Computed values

According to PBEsol+DMFT, ZrMnGaC (space group P-6m2) has a long-time d-shell moment in the paramagnet (maximum over sites) of 0.967 μ_B, a maximum equal-time d-shell moment of 2.134 μ_B and a QP mass enhancement of 1.899.
According to LDA, Pt2Pd2Ni2AlGa (space group Pmmm) (2 + 2 superlattice) (remark: doubtful: it includes the strain energy of another functional's geometry) has an E_f of -0.53 eV per atom.
At the PET-MAD-S 1.6 (machine-learned potential) level, Sr4Ag4AsPBi2 (space group P3m1) (1 + 1 superlattice) shows a second-order elastic constant C44 of 25.08 GPa, a Poisson's ratio from the Hill-averaged bulk and shear moduli of 0.244, a longitudinal wave velocity of the polycrystalline aggregate of 3.490 km/s, a polycrystalline shear wave velocity of 2.031 km/s and a Debye temperature from elastic constants of 223.2 K.
At the HSE06 level, Zr4TaWAu2 (space group P4/mmm) (1 + 1 superlattice) shows an average DOS within approximately ±0.4 eV of the Fermi level of 0.716 states/eV per atom.
According to r²SCAN, ZnSiPSb (space group Cc) has an E_f of -0.17 eV per atom.
At the GGA-PBEsol level, FeN2 (space group Pnnm) shows a mean atomic volume of 7.4 Å³/atom.
At the PET-OMAD-S+D3(BJ) (machine-learned potential) level, an ultrathin sheet of SrH2S2 (two layers, turned 180°, H over S) shows an adhesion energy between the two layers of 0.334 J/m^2.
According to GGA-PBEsol, Zr2PdAuGa2 (space group P-3m1) (2 + 2 superlattice) has a mean atomic volume of 17.2 Å³/atom.
At the r²SCAN level, Hf8VMo (space group P2/m) (1 + 1 superlattice) shows an E_f of 0.06 eV per atom.
According to r²SCAN, CoNi3Ge2 (space group P4mm) has an average DOS within approximately ±0.4 eV of the Fermi level of 0.746 states/eV per atom.
According to r²SCAN, CoIrAl2 (space group P4/mmm) (1 + 1 superlattice) has a spin polarisation in the vicinity of the Fermi level of 39.56 % and a maximum atom-resolved spin moment of 0.577 μ_B.
At the OFR2 level, Y2AuZn (space group Pmma) (remark: doubtful: it includes the strain energy of another functional's geometry) shows an E_f of -0.63 eV per atom.
At the r2SCAN+rVV10 level, NbSeS (space group P3m1) (3 + 3 superlattice) shows an average DOS within approximately ±0.4 eV of the Fermi level of 0.702 states/eV per atom.
At the optB88-vdW level, BaSrCoGe (space group Pm) (1 + 1 superlattice) shows an average DOS within approximately ±0.4 eV of the Fermi level of 1.104 states/eV per atom.
According to r2SCAN+SOC, MnP-type PdGe has an E_f of -0.42 eV per atom.
According to MACE-MPA-0 (machine-learned potential), ZrTiNi2Pd2 (space group Cmmm) (1 + 1 superlattice) has a bulk modulus of 132 GPa.
At the MACE-MPA-0 (machine-learned potential) level, LuNiAl2 (space group Cmcm) shows an E_f of -0.66 eV per atom.
According to r²SCAN, V3Mo3RhGa (space group R3) (1 + 1 superlattice) has a mass density of 8.888 g cm⁻³, a lattice parameter a of 6.891 Å, a c-axis length of 8.359 Å, a mean separation ⟨d⟩ between vanadium and its 14 closest neighbors of 2.821 Å and a mean separation ⟨d⟩ between molybdenum and its 14 closest neighbors of 2.825 Å.
According to r2SCAN+SOC, Hf2Al (space group Cmcm) has an average DOS within approximately ±0.4 eV of the Fermi level of 0.746 states/eV per atom.
At the PBEsol+DMFT level, K2AlRhSeS3 (space group Cm) (2 + 2 superlattice) shows a long-time d-shell moment in the paramagnet (maximum over sites) of 0.047 μ_B and a maximum equal-time d-shell moment of 1.157 μ_B.
According to HSE06, FeAuGa2 (space group Pmma) (remark: doubtful: it includes the strain energy of another functional's geometry) has an E_f of 0.02 eV per atom.
At the LDA level, NbVC2 (space group P4/mmm) (1 + 1 superlattice) shows a mean atomic volume of 9.8 Å³/atom.
According to HSE06, Hf3Zr3Ge2N (space group P31m) (1 + 1 superlattice) has a theoretical band gap of 0.00 eV.
According to OFR2, Ti2Al3Pt3 (space group R-3m) (2 + 2 superlattice) (remark: doubtful: the average over energy may be far from the value at the Fermi level itself, and can even change the other way) has an average DOS within approximately ±0.4 eV of the Fermi level of 0.625 states/eV per atom.